DFT results

* the reaction RuOF* → RuO* + F* on Ru(0001): rev-vdW-DF2 dTS(Ru-F), breaking bond 3.05 Å, magnitude of the imaginary vibrational wavenumber at the saddle point, slab kept rigid 125 cm-1, q_ads(TS), net Bader charge -0.96 e, ΔE_ZPE‡ for the forward reaction -0.02 eV